LDA gives the (110) surface of ScHfAg$_{4}$ intermetallic in P4/mmm (9.9 Å thick) (remark: doubtful: it includes the strain energy of another functional's geometry) a surface energy per unit area of 1.67 J m-2.

optB86b-vdW predicts that Sc6FeCoAg4 in Amm2 (remark: doubtful: it includes the strain energy of another functional's geometry) has a heat of formation of -0.28 eV/atom.

PBEsol predicts that Tl substituting for Rb in RbUO3 in Pm-3m (1 in 7) has a total spin magnetic moment of the cell of 7 μB and a maximum local spin moment of 0.848 μB.

r²SCAN+D3(BJ)-ATM+SOC gives a neutral tantalum vacancy defect (site 1 of 2) in tantalum molybdenum aluminum nitride Ta$_{2}$MoAlN$_{2}$ in P4/nmm (48-atom cell, chemical potentials of the pure elements) (remark: doubtful: it includes the strain energy of another functional's geometry) an energy of formation of 2.78 eV.